- trigonal Zr3C2 (No. 164): vdW-DF2 (remark: without LO-TO splitting) maximum zone-center phonon frequency (no LO-TO splitting) 512 cm⁻¹
- LaCuGaAl2 (Imm2): GGA-PBEsol lowest ω_opt(Γ) (< 0 if imaginary) 87.30 cm⁻¹, e-ph coupling constant 0.244, average distance an electron travels between collisions at room temperature 14.08 nm
- tetragonal CsAgCdTe2 (No. 119): mBEEF electron effective mass 0.23 m₀
- cubic CrNb (No. 221): LDA (remark: without LO-TO splitting) maximum zone-center phonon frequency (no LO-TO splitting) 286 cm⁻¹
- tetragonal Nb2Pd (No. 140): BEEF-vdW (remark: doubtful: the average over energy may be far from the value at the Fermi level itself, and can even change the other way) density of states within about 0.2 eV of the Fermi energy 1.139 states/eV per atom
- monoclinic Li2Ba2ZrSe4S (No. 8): PET-OMat-S (machine-learned potential) largest normal-mode wavenumber at the simulation cell's Brillouin-zone center 386.7 cm⁻¹, ΔH_mix relative to Li2Ba2ZrS5 (C2/m) and Li2Ba2ZrSe5 (C2/m) 7.807 meV atom⁻¹
- tetragonal Ge2N2O (No. 139): GGA-PBEsol density of states within about 0.2 eV of the Fermi energy 0.141 states/eV per atom
- tetragonal LaAg2Al2 (No. 139), at 6 GPa: GGA-PBEsol volume 20 Å³ per atom
- MnFe2Co3Si6 (C2/m): PBEsol+SOC net magnetic moment μ 0.1 μ_B/atom
- monoclinic Ga2AlSbAs2 (No. 8): LDA electron effective mass 0.05 m₀
- Au3Cu (Pm-3m): PET-OMAD-S (machine-learned potential) lowest ω_opt(Γ) (< 0 if imaginary) 85.45 cm⁻¹
- cubic Sn3InO (No. 221), ε_biax = -2% in the (001) plane: r²SCAN lowest ω_opt(Γ) (< 0 if imaginary) -222.9 cm⁻¹
- L12 MnNi3, +2% strain along [001], no Poisson relaxation: HISS (remark: doubtful: the run may have ended in a false, metastable or unconverged electronic or spin state) lowest ω_opt(Γ) (< 0 if imaginary) 204.1 cm⁻¹
- monoclinic CaHfBi2 (No. 12): LDA theoretical energy band gap 0.0 eV
- monoclinic K4AuHCl2 (No. 10): GGA-PBEsol (remark: doubtful) reciprocal of the direction-averaged inverse hole effective mass 2.683 m₀
- triclinic CdZnSi2SbP3 (No. 1), at 8 GPa: GLLB-SC theoretical direct band gap 1.535 eV